* cerium-doped wurtzite ZnO (4.17% of the cation sites) with 4.17% compensating cation vacancies, no applied stress, one SQS realization with cell contents Zn44Ce2O48: HSE06 hybrid DFT (remark: not checked against measurements) open-circuit longitudinal sound velocity along the c axis 6.20 km s⁻¹
* tin-doped wurtzite ZnO (2.08% of the cation sites) with 2.08% compensating cation vacancies, no applied stress, one SQS realization with cell contents Zn46SnO48: DFT (PBEsol) (remark: not checked against measurements; the gap is narrow, which makes responses unsure) open-circuit longitudinal sound velocity along the c axis 6.05 km s⁻¹